Simulation summary

crystal  space group  case  functional  remark  substitution energy [eV]
calcium gallium germanide (Ca$_5$GaGe$_2$)  I4/mcm  tin dopant on a gallium site, 1 in 4  r²SCAN+SOC  doubtful: it includes the strain energy of another functional's geometry  -1.29
Ca-Pd-Cu-Zn compound CaPdCuZn  R3m  strontium dopant on a calcium site, 1 in 8  DFT (PBEsol)  -  0.10
Ti$_4$N$_2$AsSb  P-6m2  oxygen dopant on a nitrogen site, 1 in 8  DFT (PBEsol)  -  -1.06
Cs$_4$Cu$_2$SbBi  Amm2  magnesium dopant on a copper site, 1 in 8  DFT (PBEsol)  doubtful  0.05
Hf$_6$NO  P-31c  sulfur dopant on a nitrogen site, 1 in 4  r²SCAN+SOC  doubtful: it includes the strain energy of another functional's geometry  1.65
indium aluminum arsenide (In$_2$AlAs$_3$)  P6$_3$mc  zinc dopant on an indium site (site 1 of 2), 1 in 16  SevenNet-0 (machine-learned potential)  -  -0.15
ilmenite-type ZnSnO$_3$  R-3  beryllium dopant on a zinc site, 1 in 8  DFT (r2SCAN)  -  -1.24
SnGe$_3$O$_8$  P2/m  zirconium dopant on a tin site, 1 in 4  DFT (PBEsol)  -  -4.75
hafnium molybdenum platinum silicide (Hf$_2$MoPtSi$_2$)  Pmc2$_1$  tin dopant on a silicon site (site 1 of 2), 1 in 8  DFT (r2SCAN)  -  1.59
vanadium palladium nickel germanide (VPd$_4$Ni$_3$Ge$_4$)  P-4m2  lithium dopant on a nickel site (site 3 of 3), 1 in 12  DFT (PBEsol)  -  0.37
Nb$_2$Pt$_3$S$_8$Se$_2$  P-3m1  bismuth dopant on a selenium site, 1 in 6  r²SCAN+SOC  doubtful: it includes the strain energy of another functional's geometry  0.89
D019 Ti$_3$In  -  tantalum dopant on an indium site, 1 in 6  DFT (r2SCAN)  -  1.12